DFT results

According to DD-PBE0 on HSE06 geometries, Ga on Mg's site next to Ga on Mg's site in MgO (space group Fm-3m) (charge -1, spin 1/2, about C2h symmetry, nucleus: Mg with 6 O at 2.01 to 2.12 Å, 4.24 Å from the atom with the most spin, mean of 4 alike) (remark: this charge is never the stable one; the isotropic part lacks core polarization) has an isotropic hyperfine constant a(²⁵Mg) of -2.40 MHz and a b(²⁵Mg) = (A∥ − a)/2 of -0.22 MHz.